formula & space group & functional & result & experiment \\
\hline
lakargiite (CaZrO$_{3}$) & - & DFT (r2SCAN) & incompressibility 163 GPa & bulk modulus 154 GPa (GdFeO3-type perovskite, isothermal, from high-pressure compression) \\
NaCaYF6 & P3 & hybrid DFT (HSE06) & theoretical band-gap energy 9.96 eV & - \\